Within PBEsol on rescaled r2SCAN geometries, a free-standing 0.82 nm diameter [10-10] nanowire of TaSi2 [P6222] (30 atoms per repeat, as Ta10Si20) is found to have a density of states at the Fermi level of 0.716 states/(eV atom).
Within PBEsol on r2SCAN geometries, Ag migration by the vacancy mechanism in MoP [P-6m2] (on Mo's site, paired with a vacancy of Mo) (remark: not checked against measurements; a structure wasn't relaxed in its final electronic state) is found to have a solute-vacancy binding energy (positive if they attract) of 0.24 eV.
CH adsorbed on O-precovered Ir(211) with 5.5 O atoms per nm² (1.09 nm² surface supercell) was studied in optB88-vdW//rev-vdW-DF2 (remark: the same calculation in rev-vdW-DF2 missed its lab check on clean surfaces), where its formation energy (against CH4(g) and H2(g)) equals 0.69 eV and its change in adsorption energy from the clean surface (positive if weaker) equals 0.18 eV.
Lanthanum incorporated on the hafnium sublattice in polar orthorhombic HfO₂ [Pca2₁] (total magnetic moment 3 μB for q = +2 and 2 μB for q = +1) was studied in DD-r2SCAN (remark: the same atoms are lower as another defect; the spin is unsure), where its mass-weighted displacement ΔQ between the charge states (+2/+1) equals 3.23 amu^½ Å and its largest displacement of an atom between the charge states (+2/+1) equals 0.28 Å.
Within r2SCAN on r2SCAN+rVV10 geometries, an N atom (in C2H7NSSb; bonded to 2 C and Sb; accepting an H bond from O) of the adsorbed product of the step O-Sb(NMe2)2* + H2S → O-Sb(NMe2)(SH)* + HNMe2 (earlier: Sb(NMe2)3 binds at O-H and loses NMe2 as HNMe2) on (101) surface of α-cristobalite SiO₂ with a single-silanol density of 4.9 nm⁻² (surface coverage 0.61 nm⁻²) (remark: the product may have lower forms; less sure, as electrons probably drifted into a level that the hole pulls down) is found to have a Bader charge of N (with the core hole, counting its charge) of -1.18 e and an adsorbate's gain of Bader electrons with the core hole (which overstates the charge transfer) of 0.14.
Within r2SCAN+rVV10, Rh(111) + 16.1 N/nm² (adsorbed on the bare surface) (surface unit cell of 0.75 nm²) (remark: a rebuilt layer, which a real surface needn't reach; r2SCAN+rVV10's magnetism here may be an artefact) is found to have a mean Bader charge (added N bonded to 4 Rh, with at least one of those over 0.6 Å above it) of -0.83 e and a mean N-Rh bond length (added N bonded to 4 Rh, with at least one of those over 0.6 Å above it) of 1.941 Å.
Within RPBE//r2SCAN+rVV10, the etch step *AsH + HCl(g) → Cl (on 1 Ga) + *AsH-H (HCl splitting its H-Cl bond) on GaAs(110), with one OH on each top Ga and one H on each top As (1.35 nm² cell) (remark: not checked against measurements; the surface is metastable, as it has a lower form) is found to have a reaction energy (from the separated reactants to the product) of 0.80 eV.
Carbon incorporated on the oxygen sublattice complexed with carbon incorporated on the oxygen sublattice in corundum (Al₂O₃) (charge -1, spin 1/2, about C1 symmetry, nucleus: Al with 3 O at 1.79 to 1.84 Å and 2 C at 1.93 to 1.95 Å, 1.95 Å from the atom with the most spin) was studied in DD-PBE0 on HSE06 geometries (remark: the isotropic part lacks core polarization), where its isotropic ²⁷Al hyperfine coupling a equals -1.69 MHz and its axial ²⁷Al hyperfine coupling b (A∥ = a + 2b) equals 15.7 MHz.
Within LAK on r2SCAN geometries, an In atom (neighbours O at 2.04, 2.15, 2.17, 2.31 and 2.34 Å; nearest metal Ga at 3.39 Å; 1.57 Å from the defect) at an O vacancy (charge +2; the missing O was bonded to 2 In and 1 Ga; nearest metals In at 1.6 Å, Ga at 2.6 Å, In at 2.6 Å, Ga at 3.1 Å and Ga at 3.6 Å) in amorphous In-Ga-O with In:Ga = 1:2 (remark: such values missed their lab check, which had only other elements; a learned potential made the glass; includes a lasting rearrangement of the glass) is found to have a quadrupole coupling C_Q of ¹¹⁵In of 241 MHz and a field-gradient asymmetry η of 0.11.
Within DFT (r2SCAN), an O atom (bonded to 4 In; 3.48 Å from the defect) at an O vacancy (charge 0; the missing O was bonded to 3 In and 1 Zn; nearest metals In at 1.6 Å, Zn at 1.8 Å, In at 2.0 Å, In at 2.9 Å and In at 3.7 Å) in amorphous In-Zn-O with In:Zn = 2:1 (remark: such values missed their lab check; a learned potential made the glass; includes a lasting rearrangement of the glass) is found to have a quadrupole coupling C_Q of ¹⁷O of 3.30 MHz and a field-gradient asymmetry η of 0.11.
Within ωB97M-V//ωB97X-D3(BJ), Br + B(CH₃)₃ → HBr + B(CH₂)(CH₃)₂ (abstraction, gas phase) is found to have a reaction enthalpy at 298 K of 42.5 kJ/mol, a Gibbs energy of reaction at 100 °C and 1 bar of 30.3 kJ/mol, a Gibbs energy of reaction at 200 °C and 1 bar of 26.3 kJ/mol, a Gibbs energy of reaction at 300 °C and 1 bar of 22.2 kJ/mol and a Gibbs energy of reaction at 400 °C and 1 bar of 18.0 kJ/mol.
dissociation of adsorbed N₂H₄ into 2 adsorbed NH₂ on Ru(0001) at a Cl precoverage of 5.9 nm⁻² (1.02 nm² surface supercell) was studied in harmonic transition-state theory on r2SCAN+rVV10//rev-vdW-DF2 (remark: the same calculation in rev-vdW-DF2 missed its lab check on clean surfaces' barriers; any barrier to entering the layer is left out), where its log10 of the reaction probability per collision from the gas (300 °C, if the layer doesn't block it) equals 0.0.